Crystal; Symmetry; System; Functional; Remark; Result
a-Si₃N₄ with 4.3 NH₂/nm² and 4.3 NH/nm²; -; "reaction [C11H19O2]* + RuO4 → [C11H19O2]O2RuO2* at a full inhibitor layer of 2,2,6,6-tetramethyl-3,5-heptanedione (enol) (bound by Hthd + NH2* → C11H19O2* + NH3; 1.7 per nm²), less one molecule per cell,, A = 1.16 nm² per cell"; HSE06-D3(BJ)//r2SCAN+rVV10; "not checked against measurements; its edge-sharing tetrahedra may be unusually reactive; one patch of a glass that a learned potential made; the reference layer relaxed to a lower form; the slab has a lower form"; "apparent barrier (transition state vs. separated reactants) -0.30 eV; E_TS − E_IS, with the adsorbed state as initial state (IS) 0.42 eV; reaction energy from the separated reactants to the adsorbed products -2.17 eV"
SiFCH₃/δ-Ni₂Si(100) (Ni-terminated, axes b < a < c); -; -; RPBE//rev-vdW-DF2; the same calculation in rev-vdW-DF2 missed its lab check; formation energy with CH₄(g), SiH₄(g), HF(g) and H₂(g) as reference species -1.05 eV
loss of one H atom from adsorbed CH₃N(CH₂)CHCH(CH₃)O to the surface, forming CH₃CH(O)CHN(CH₂)CH₂* and H*, on Si-terminated NiSi₂(111); -; -; r2SCAN+rVV10//rev-vdW-DF2; "the same calculation in rev-vdW-DF2 missed its lab check; the barrier may be too low, as DFT didn't follow the whole path"; transition-state energy relative to the adsorbed reactant 0.83 eV
Al interstitial in a-SrTiO₃; -; total charge +3, sample mean over the set of cells; HSE06 on r2SCAN geometries; "not checked against measurements; a learned potential made the glass; a lower path may be missing"; migration barrier over 10 Å from the lowest-energy site 2.80 eV
the aqueous cleavage of the Si-H bond of Si(GeH3)(SiH3)2-H (a cluster model of SiGe) by HF2⁻; -; 3 further explicit waters, etchant at 1 mol/L, direct path with no adduct; ωB97M-V/SMD//B3LYP-D4; this method missed its lab check; "gas-phase ΔE_el part of the activation Gibbs energy at 25 °C 104.7 kJ/mol; ΔΔG‡_solv (continuum model, 25 °C) -40.7 kJ/mol; ZPE correction to the activation free energy at 25 °C -25.1 kJ/mol; thermal enthalpy contribution to the Gibbs free energy of activation at 25 °C 12.6 kJ/mol; activation entropy term −TΔS‡ at 25 °C 25.5 kJ/mol"
H at an interstitial site in amorphous In-Ga-Zn oxide (In:Ga:Zn = 1:3:2 at. ratio); -; 4 sites averaged, local shell Ga1Zn1; HSE06; "a learned potential made the glass; not checked against measurements; in r2SCAN it would probably ionise first at some sites; a larger cell would probably lower r2SCAN's barrier at some sites"; lowest saddle-point energy relative to the metal-bound H state for a single hop to a hydroxyl, q = -1 1.35 eV
hydroxylated m-HfO₂(1̄11) with terminal and bridging OH coverages of 2.3 and 2.3 nm⁻²; -; "surface O atom (bonded to Hf, and to Zr of the adsorbate; accepting an H bond from N, accepting an H bond from O; level with the adsorbate-free surface's top heavy atom) beside reacted Zr(NMe2)4 (split into C6H18N3Zr (on Hf and O) and C2H7N (with H from the slab, with no bond to the surface)), coverage 0.76 × 10¹⁴ cm⁻²"; HSE06 ΔSCF on r2SCAN+rVV10 geometries; "its lab check passed, but had no case like this; other products may be lower"; "binding energy E_b of the oxygen 1s level with respect to the vacuum level of the surface without adsorbates (calibrated to one measured line) 534.92 eV; ΔBE(O 1s) vs. the substrate peak -0.27 eV"
In-Zn-O in the amorphous phase (In:Zn at. ratio 2:1); -; "O atom (neighbours In at 2.12 Å (which has 5 O), In at 2.18 Å (6 O), In at 2.22 Å (5 O), In at 2.23 Å (6 O); 2.38 Å from the defect) at an O vacancy (charge +2; the missing O was bonded to 3 In and 1 Zn; nearest metals Zn at 1.9 Å, In at 2.1 Å, In at 2.4 Å, In at 2.9 Å and In at 3.3 Å)"; r2SCAN; "such values missed their lab check; a learned potential made the glass; includes a lasting rearrangement of the glass"; "NQCC C_Q for ¹⁷O -1.72 MHz; asymmetry parameter of the nuclear quadrupole interaction 0.62"
melt-quenched amorphous InGaZnO₄ (quench rate 270 K/ps); -; "O atom (bonded to 3 In and 1 Zn; to 3 In and 2 Zn without the defect; 3.80 Å from the defect) at interstitial H (charge -1; as H on metal; nearest metals Ga at 1.8 Å, Zn at 1.8 Å, Zn at 2.0 Å, Ga at 2.7 Å and In at 3.5 Å)"; r2SCAN; "such values missed their lab check; a learned potential made the glass; usually not the lowest form at this charge"; "NQCC C_Q for ¹⁷O 2.71 MHz; asymmetry parameter of the nuclear quadrupole interaction 0.62"
bare Mo(110) slab; -; "surface Mo atom (bonded to 10 Mo, and to C and 2 O of the adsorbate; 0.1 Å above the adsorbate-free surface's top heavy atom) beside intact adsorbed CO2, coverage 0.89 × 10¹⁴ cm⁻²"; r2SCAN on r2SCAN+rVV10 geometries; at best metastable, as a reacted form is lower; "ground-state QTAIM charge of Mo 0.38 e; Bader charge on core-ionised Mo, counting the hole's positive charge -0.04 e"
α-quartz SiO₂(0001) with a surface F density of 9.7 nm⁻²; -; "etch step (*O)SiF3 + HF(g) + HF(g) → *OH + HF(g) + SiF4(g) (HF breaking the last Si-O back bond, with a second HF as the proton's relay; once the site has reacted with 1 HF), simulation cell of 1.44 nm²"; r2SCAN+rVV10; "the saddle covers only a later part of the step; charges from the smooth valence density"; "q_Bader(reacting O) at the TS -1.59 e; q_Bader(reacting Si) at the TS 3.31 e"
AlFI(a) → AlI(a) + F(a) on RhAl(110)-Al/Rh; -; -; rev-vdW-DF2; -; "Al–F distance in the transition state, breaking bond 2.52 Å; magnitude of the imaginary frequency at the transition state in the rigid-slab approximation 144 1/cm; net Bader charge of the adsorbate at the transition state 0.03 e; zero-point vibrational energy correction to the forward reaction barrier -0.02 eV"
the gas-phase dissociation SiH3(OSiMe3)⁺ → SiH3⁺ + OSiMe3; -; -; ωB97M-V//ωB97X-D3(BJ); not checked against measurements; dissociation energy at 0 K 4.15 eV
rupture of the Sn–O linkage of Sn(OH)₃–OSi(OH)₃ (a molecular model of tin silicate) on reaction with HF in water; -; extra explicit waters: 3, etchant: 1 M, path: new group binds to the metal first; r2SCAN-D4/SMD//B3LYP-D4; "this method missed its lab check; the metal has fewer neighbors than in many solids, so may react far more easily than its film; the metal may hold too few waters; ωB97M-V's barriers on metals are below measured ones; forms with a further bridge, which can be much lower, were left out"; "Gibbs free energy barrier at 25 °C (largest rise from the reactants or any preceding minimum, including off-path minima) 49.7 kJ/mol; log10 of the Eyring rate constant per bond (s⁻¹) at 25 °C and 1 M etchant 4.1"
one Pd atom on a suspended 1H-MoS₂ monolayer having a single upper-face S vacancy, with 2% biaxial tensile strain; -; -; RPBE on r2SCAN+rVV10 geometries; not checked against measurements; "top-to-bottom penetration barrier (E_b) from the as-landed adsorbed state 5.13 eV; bottom-to-top penetration barrier (E_b) from the as-landed adsorbed state 3.38 eV"
wurtzite zinc monoxide; P6₃mc, No. 186; pair made of Zn-site Cu and the O vacancy, global-minimum configuration found for each charge state; HSEsol; not checked against measurements; "lowest principal value of the elastic dipole tensor for q = +1, E_F = E_VBM (positive = expansive) 8.4 eV; intermediate principal value of the force dipole tensor (elastic dipole, positive for dilation of the crystal) in the +1 charge state, E_F at the valence band top 10.7 eV; P_max(q = +1, E_F = E_VBM), largest eigenvalue of the elastic dipole tensor (positive = expansion) 12.4 eV"
amorphous In-Ga-Zn oxide (In:Ga:Zn = 3:1:1); -; "O atom (bonded to 4 In; 2.99 Å from the defect) (the lower in coupling of 2 such) at interstitial H (charge -1; as H on metal; nearest metals In at 2.0 Å, In at 2.0 Å, In at 2.8 Å, In at 2.9 Å and In at 3.0 Å)"; HSE06 on r2SCAN geometries; "such values missed their lab check; a learned potential made the glass; usually not the lowest form at this charge; includes a lasting rearrangement of the glass"; NQCC C_Q for ¹⁷O 0.96 MHz
V_O–2H complex near the interface of a-Al₂O₃ on a-InGaZn₄O₇; -; 1.0 Å deep in a-InGaZn₄O₇, measured from interface 1; HSE06; "one site in one model; a lower structure may be missing; the passivant doesn't stay bonded at the defect; not checked against measurements"; ΔE_pass relative to H₂ molecules, E_F at mid-gap of a-InGaZn₄O₇ (negative = exothermic) -2.83 eV
CH₃C* dissociation into CH₃* and C* on the Al/Ni-terminated NiAl(110) surface; -; -; optB88-vdW//rev-vdW-DF2; not checked against measurements; surface reaction energy ΔE, each adsorbate in its own cell 0.73 eV
bare Ru(0001); -; "reaction MoO2Cl2 → MoO2Cl* + Cl* at a full inhibitor layer of acetylacetone (enol) (bound by Hacac → C5H7O2* + ½ H2; 2.5 per nm²), 1.57 nm² cell"; optB88-vdW//r2SCAN+rVV10; "not checked against measurements; the top may be a constrained point on the way into the layer"; apparent barrier (transition state vs. separated reactants) -0.57 eV
gaseous (SiF3)2O⁺; -; doublet, cation of: hexafluorodisiloxane; ωB97X-D3(BJ); -; "algebraically smallest Hirshfeld charge of an individual fluorine atom -0.11 e; highest Hirshfeld charge on any F atom -0.10 e; charge on each silicon atom by Hirshfeld partitioning 0.81 e; charge on the O atom from Hirshfeld population analysis (HPA) 0.03 e; minimum F atomic spin population (Hirshfeld) 0.00; highest Hirshfeld atomic spin density on any F atom 0.03"
one Ag atom on a substrate-free 1H-WS₂ single layer with an isolated S vacancy in the upper atomic plane of S; -; -; r2SCAN+rVV10; this method missed its lab check; "E_bind at the most favourable binding site, free-atom reference, positive when bound 2.35 eV; relative energy of the permeation transition state (reference: isolated atom) 4.63 eV; E_f at the lowest-energy site (μ_Ag = bulk Ag) 0.81 eV; formation energy of the pass-through transition state, referenced to bulk Ag 7.79 eV; ΔE_min (ref. adatom on pristine sheet) -1.65 eV; energy of the penetration transition state referenced to the adatom on the pristine sheet 5.33 eV"
Ni-for-Se substitution in a freestanding 1T-phase PtSe₂ monolayer; -; -; HSE06; "depends on the cell's size; a hybrid suits the metal reservoir poorly; not checked against measurements"; formation energy when neutral (from fcc Ni and solid Se) 1.81 eV
Si(100)-(2×1) with two H per dimer, one on each dimer atom; -; Si2H6 adsorbed, A = 1.18 nm² per cell; optB88-vdW//r2SCAN+rVV10; not checked against measurements; E_ads of the molecule (negative = bound) -0.46 eV